Computed values

Calculations on Hg4BeS4Te [Imm2] with r2SCAN+SOC yield a density of states within about 0.2 eV of the Fermi level of 0.067 states/eV per atom. Calculations on AgIn3P2Te2 [P-4m2] with GAM yield a volume of 31.5 Å³/atom.